Simulation summary

crystal & space group & case & theory & computed widest gap in the density of states around E_F [eV] & computed electronic gap between occupied and empty levels [eV] & net magnetic moment of the simulation cell (spin only) [μB] & maximum local spin moment [μB] \\
\hline
CaTl2Br4 & P-1 & neutral interstitial H atom (H_{i}), 35-atom cell & HSE06 hybrid DFT & 3.734 & 0.128 & 1 & 0.176 \\